First-principles data

* B2 IrAl (space group Pm-3m): GGA-PBEsol intrinsic resistivity at 300 K 3.4 μΩ-cm
* B2 La1 N3 (space group P6_3/mcm): r²SCAN total magnetic moment per atom 0.00 μB/atom
* Ca3 O12 W2 Zn3 (space group Ia-3d): r²SCAN total magnetic moment per atom 0.00 μB/atom
* ZrGeTe4 (space group Cmc21): r2SCAN, of the electrons alone, at long wavelengths birefringence 0.785, refractive index (RI) 3.670